Simulation summary

[r2SCAN] hafnium silicate (HfSiO4) (space group I41/amd), V_O center, total spin moment of 0 μB in the 0 charge state and 1 μB in the -1 charge state (remark: one charge is never the lowest (negative U)): generalized coordinate change ΔQ, charge states 0/-1 = 5.46 amu^½ Å, ΔR_max between charge states 0 and -1 = 0.37 Å
[r2SCAN-D4//ωB97X-D3(BJ)] dissociative attachment process e + InBr2I → I⁻ + InBr2 in the gas phase (remark: not checked against measurements): E_th (thermochemical, 0 K) = -0.48 eV
[LAK + defect scattering theory] RuSi (space group Pm-3m), Cu on Ru's site (remark: not checked against measurements): residual resistivity per atomic percent in the dilute limit = 2.27 μΩ cm per at.%
[r2SCAN+rVV10] single Ga atom on defective monolayer h-BN (free-standing, 4-atom vacancy: one B and its three first neighbours), where the atom settles on the sheet: Q_B(Ga) = 0.41 e, local magnetic moment on the Ga atom from Hirshfeld partitioning = 0.25 Bohr magnetons, spin moment of the whole cell (N↑ − N↓) = 1 Bohr magnetons, nearest-neighbour Ga–B distance = 2.49 Å, nearest-neighbour Ga–N distance = 2.55 Å
[r2SCAN-D4//ωB97X-D3(BJ)] dissociation of C2F3 into C2F2 and F in the gas phase, parent molecule: trifluorovinyl radical (remark: not checked against measurements): bond dissociation energy at 0 K = 3.56 eV
[r2SCAN+rVV10] bare copper(111), reaction [C4H10N]* + HfCp(NMe2)3 → NMe2* + [C4H10N]Hf(C5H5)(NMe2)2 (HfCp(NMe2)3 = (cyclopentadienyl)tris(dimethylamido)hafnium) at a full inhibitor layer of butylamine (bound by BuNH2 → C4H10N* + ½ H2; 6.1 per nm²), less one molecule per cell,, lateral cell area: 1.48 nm² (remark: not checked against measurements): reaction energy from the separated reactants to the adsorbed products = -0.20 eV, reaction energy including product desorption, relative to the separated reactants = 0.73 eV
[r2SCAN] hexagonal La2O3 (space group P-3m1), Si migration by the interstitial mechanism, path: the lowest for long-range travel within one plane, charge 0 (remark: a rival form or path lies close; not checked against measurements): migration barrier at a hydrostatic volumetric strain of -1.5% = 1.080 eV, migration barrier at a hydrostatic volumetric strain of +1.5% = 1.023 eV, hopping barrier for (001) biaxial strain of -2% = 0.910 eV, hopping barrier for (001) biaxial strain of +2% = 1.068 eV, E_m under [100] uniaxial stress at -1% strain (most favourable orientation) = 1.005 eV, E_m under [100] uniaxial stress at +1% strain (most favourable orientation) = 1.036 eV
[HSE06 ΔSCF on r2SCAN+rVV10 geometries] amorphous HfO2 with 6.7 OH per nm², I atom (bonded to Hf; accepting an H bond from O; one of 3 alike) of intact adsorbed HfI4, coverage 0.84 per nm² (remark: its lab check passed, but had no case like this; one small patch, and a learned potential made the glass): E_B(I 3d5/2) (adsorbate-free surface E_vac = 0, calibrated to one experimental line) = 623.51 eV
[scalar-relativistic r2SCAN] As + I system (two neutral atoms in free space), most stable electronic state found within the spin-unrestricted approach (remark: spin-contaminated, so the true ground state's may differ): N↑ − N↓ at 0.35 Å separation = 0.00, N↑ − N↓ at 0.4 Å separation = 0.00
[r2SCAN+rVV10//rev-vdW-DF2] surface dissociation step CN(ad) → C(ad) + N(ad) on IrAl(110), Al/Ir termination (remark: not checked against measurements): reaction energy with each species adsorbed separately = 1.12 eV
[HSE06] an O vacancy with 2 N in place of 2 O beside it near the interface of amorphous Al2O3 on amorphous InGaZn4O7, 0.1 Å into the amorphous Al2O3 from interface 1 (remark: one site in one model; shallow levels aren't counted; the defect moves or rebonds away from this site; includes a wider rearrangement of the stack): equilibrium charge state for E_F = E_VBM of a-InGaZn4O7 = 4 e, thermodynamically stable charge state for E_F at the a-InGaZn4O7 CBM = 0.00 e
[LC-ωPBE-D3(BJ)/SMD//B3LYP-D4 with no outer waters] aqueous conversion of [Ge(C3H4O3)(OH)2(H2O)] (trigonal bipyramidal, singlet, ligand bound by 1 alcohol O and 1 carboxyl O) to [Ge(C3H4O3)(OH)2] (tetrahedral, singlet, ligand bound by 1 alcohol O and 1 carboxyl O), balanced by liquid water; ligand, in any protonation state: L-lactate (remark: not checked against measurements): standard Gibbs energy change (ΔG°, 25 °C) = 6.6 kJ/mol
[binary-encounter-Bethe (BEB) theory on Hartree-Fock orbitals with an ωB97M-V threshold] gaseous ScEtCl2, name: dichloro(ethyl)scandium (remark: not checked against measurements; Hartree-Fock's electronic state may differ from DFT's): total electron impact ionisation cross-section at 70 eV = 14.9 Å², total electron impact ionisation cross-section at 100 eV = 14.4 Å², total electron impact ionisation cross-section at 200 eV = 11.3 Å², total electron impact ionisation cross-section at 500 eV = 6.57 Å², total electron impact ionisation cross-section at 1000 eV = 3.96 Å²
[HSE06-D3(BJ)//r2SCAN+rVV10] GaF3(01-12) (5-fold-coordinated site), reaction Ga(hfac)2* + F* + Hhfac(g) → Ga(hfac)3* + HF(g) at a top Ga atom (originally bonded to 5 F), lateral cell area of 2.01 nm² (remark: not checked against measurements; a state may be metastable; crowded by its periodic images): reaction energy for uptake of the ligand = 0.86 eV
[r2SCAN+rVV10//rev-vdW-DF2] the reaction CHCHCHC* → CHCHCH* + C* on Si-terminated tetragonal WSi2(112) (remark: not checked against measurements; the surface itself rearranges): reaction energy with each species adsorbed separately = 0.92 eV
[RPBE-D3//r2SCAN+rVV10] Ta(NMe2)5 adsorbed on bare InP(110), molecular adsorption, coverage 0.68 nm⁻² (remark: the same calculation in r2SCAN+rVV10 missed its lab check): binding energy to the surface (negative if bound) = -0.92 eV
[optB88-vdW//rev-vdW-DF2] loss of one F atom from adsorbed CF3 to the Rh(111) surface, leaving CF2* and F* (remark: not checked against measurements): reaction energy with each species adsorbed separately = -0.09 eV
[r2SCAN+rVV10] surface-fluorinated monoclinic ZrO2(-111) (F coverage: 18.0 atoms/nm²), ligand transfer F* + Sn(acac)2 → acac* + SnF(acac), which hands acac to a top Zr atom (originally bonded to 5 F and 3 O), lateral cell area of 1.33 nm² (remark: the starting site has a lower form; the surface is metastable, as it has a lower form): length of the newly formed O-Zr bond in the product = 2.35 Å
[PBE0-D3(BJ)//ωB97X-D3(BJ)] gas-phase dissociative ionization e⁻ + GaMe2I → GaMe2⁺ + I + 2 e⁻ (remark: not checked against measurements): E_th (thermochemical, 0 K) = 9.35 eV
[LC-ωPBE-D3(BJ)/SMD//B3LYP-D4 with no outer waters] aqueous conversion of [Mg(C2H6O7P2)(H2O)4] (octahedral, singlet, ligand bound by 2 phosphoryl O, protonated at alcohol O and phosphoryl O ×2) to [Mg(C2H6O7P2)(H2O)5] (octahedral, singlet, ligand bound by 1 phosphoryl O, protonated at alcohol O and phosphoryl O ×2), balanced by liquid water; ligand, in any protonation state: 1-hydroxyethane-1,1-diphosphonate (remark: not checked against measurements): standard Gibbs energy change (ΔG°, 25 °C) = 7.0 kJ/mol
[rev-vdW-DF2//r2SCAN+rVV10] Si(100)-(2×1) slab fully H-capped at the dimers, one H per dimer atom, etch step (*Si)2Si(OH)2 + H2O(g) + NH3(g) → (*Si)Si(OH)3 + *SiH + NH3(g) (H2O breaking the Si-Si back bond, with NH3 as the proton's relay; once the site has reacted with 1 H2O), lateral cell area of 1.18 nm² (remark: not checked against measurements): total adsorption energy of both molecules before reaction, negative if bound = -1.01 eV, reaction energy at infinite separation of both reactants and products = -0.68 eV, E_rxn at the best site found, isolated reactants to isolated products = -0.77 eV, reaction energy with products still adsorbed, relative to the separated reactants = -1.21 eV, desorption energy (E_des) of the gas-phase product = 0.53 eV
[r2SCAN+rVV10//rev-vdW-DF2] elementary step Al(CH3)2F* + * → Al(CH3)2* + F* on Al3Ta(110) with Al termination (remark: the same calculation in rev-vdW-DF2 missed its lab check; the top lies below the separated reactants or products): transition-state energy relative to the adsorbed reactant = 0.74 eV, E_TS − E(gas-phase reactant) = -1.09 eV
[PBEsol on HSE06 geometries] zinc-blende SiGe (space group F-43m), interstitial Cu, an ordered alloy, charge 0, spin 1/2, about Td symmetry, nucleus: Si with 4 Ge at 2.40 Å, 7.21 Å from the atom with the most spin, mean of 4 alike (remark: probably depends on the cell's size; rough, as it's sensitive to the k-mesh; the isotropic part lacks core polarization): isotropic hyperfine constant a(²⁹Si) = -8.93 MHz, anisotropic part b of the silicon-29 hyperfine interaction (where A∥ = a + 2b) = -0.08 MHz
[LAK + Landauer transport] N-doped (11-21)[1-100] symmetric tilt grain boundary in hcp Ru, interstitial solute, areal density 4.77 nm⁻² (remark: the same calculation in r2SCAN missed its lab check on pure metals' clean boundaries; the solute changed the boundary's structure; may not be converged): excess specific resistance relative to the clean boundary = 0.159 fΩ m², RA product = 0.557 fΩ m², ⟨R⟩, average electron reflection probability = 46.7 %, Landauer G/A = 0.8386 ×10¹⁵ S/m²
[HSE06 (partly with r2SCAN force constants) + T-matrix and Boltzmann transport] indium arsenide (InAs), substitutional Er impurity at the In site, charge state 0, 1×10²⁰ defects per cm³ (remark: the same calculation in r2SCAN missed its lab check): average phonon-defect relaxation rate 1/τ at 0.5 THz, force-constant change only = 0.18 ns⁻¹, average phonon-defect relaxation rate 1/τ at 1 THz, force-constant change only = 5.8 ns⁻¹, average phonon-defect relaxation rate 1/τ at 1.5 THz, force-constant change only = 53 ns⁻¹, average phonon-defect relaxation rate 1/τ at 2 THz, force-constant change only = 22 ns⁻¹
[HISS + transition-state theory with a kT/h prefactor] a Ga dangling bond (backed by three As) near the interface of HfO2 on GaAs(110), 1.0 Å into the GaAs from interface 2, the lower (110) face of GaAs against HfO2, total charge +1, reaction: Ga-H + H on an anion → bare Ga + H2 (remark: one path at one site in one model; not checked against measurements): log10 of the reverse-reaction rate per second with zero-point vibrational energy correction, 125 °C = 5.9, log10 of the reverse-reaction rate per second with zero-point vibrational energy correction, 400 °C = 9.0
[PBEsol] Al on N's site in a stack of amorphous HfO2 and amorphous SiO2 between TiN(001) electrodes with 1.7 more O per nm², 2.3 Å from the electrode's outer plane at interface 1 (with the amorphous HfO2), at a site bonded to 5 Ti, 8.6×10¹³ per cm² (remark: one site in one model; the defect moves or rebonds away from this site; includes another atom's leaving its site; includes a wider rearrangement of the stack; only its sign was checked against measurements): Δφ_bn (positive if EWF rises) = -0.21 eV
[r2SCAN] reduced-density amorphous InGaZnO4 (ρ = 5.24 g cm⁻³), O atom (bonded to 1 In, 2 Ga and 1 Zn at 1.83 to 2.29 Å), defect-free, melt-quenched sample 3 (remark: such values missed their lab check; a learned potential made the glass): electric quadrupole coupling constant C_Q of the O-17 nucleus = -3.51 MHz, EFG asymmetry parameter η = 0.43
[B2GP-PLYP-D3(BJ)//ωB97X-D3(BJ)] gas-phase dissociative ionization e⁻ + Co(acac)3 → Co(acac)2⁺ + acac + 2 e⁻, acac: acetylacetonato (remark: not checked against measurements): E_th (thermochemical, 0 K) = 9.46 eV
[r2SCAN-D4//ωB97X-D3(BJ)] the gas-phase protolysis SiCl4 + H2O2 → SiCl3OOH + HCl: ΔH_rxn at 298 K = -8.7 kJ/mol
[ωB97M-V/SMD//B3LYP-D4] third intermediate in the aqueous cleavage of the Si-N bond of Si(CH3)(NH2)2-NHSiH3 (a cluster model of SiCN) by water (helped by H3PO4), 3 further explicit waters, etchant at 1 mol/L, associative path; at this point: adduct: Wiberg index of the scissile Si–N bond to the leaving group = 0.42, net atomic charge of the silicon centre from intrinsic atomic orbitals = 1.69 e, net atomic charge of the leaving N from IAO population analysis = -0.94 e, Wiberg bond index of the newly formed Si–O bond = 0.81
[optB88-vdW//rev-vdW-DF2] elementary reaction Si3H8* → SiH3SiH2SiH2* + H* on Si-terminated MoSi2(112) (tetragonal phase) at a preadsorbed Si coverage of 16.9 nm⁻², simulation cell of 1.24 nm² in the surface plane (remark: the same calculation in rev-vdW-DF2 missed its lab check on clean surfaces' barriers; the layer has a lower arrangement that the search missed; the surface itself rearranges; counts from the reactant's rearranged layer): E_TS − E(gas-phase reactant) = -0.19 eV, transition-state energy relative to that on the clean surface, both referenced to the gas phase = 0.07 eV